DFT results

## CaZn6Ga2 (space group P4/mmm)
r²SCAN results
reflectance (450 nm): 69 %
reflectance (550 nm): 64 %
reflectance (633 nm): 65 %
reflectance (650 nm): 65 %

## Y2Cu5Zn5 (space group Pmmm)
r²SCAN results
reflectance (450 nm): 43 %
reflectance (550 nm): 63 %
reflectance (633 nm): 72 %
reflectance (650 nm): 74 %

## ordered HfGa1.5Al0.5 (space group Cmmm)
r²SCAN results
reflectance (450 nm): 54 %
reflectance (550 nm): 53 %
reflectance (633 nm): 54 %
reflectance (650 nm): 54 %

## MgPd3Al6 (space group P2_1/m)
r²SCAN results
reflectance (450 nm): 56 %
reflectance (550 nm): 56 %
reflectance (633 nm): 57 %
reflectance (650 nm): 57 %

## BaVN3 (space group P2_1/m)
r²SCAN results
reflectance (450 nm): 36 %
reflectance (550 nm): 31 %
reflectance (633 nm): 38 %
reflectance (650 nm): 40 %

## Nb4InC2P (space group P-6m2)
r²SCAN results
reflectance (450 nm): 49 %
reflectance (550 nm): 51 %
reflectance (633 nm): 47 %
reflectance (650 nm): 47 %

## Zr3AuC2 (space group P6_3/mmc)
r²SCAN results
reflectance (450 nm): 44 %
reflectance (550 nm): 45 %
reflectance (633 nm): 47 %
reflectance (650 nm): 48 %

## Y8Ga3Te4Se (space group R-3m)
r2SCAN+rVV10 results
reflectance (450 nm): 33 %
reflectance (550 nm): 31 %
reflectance (633 nm): 35 %
reflectance (650 nm): 35 %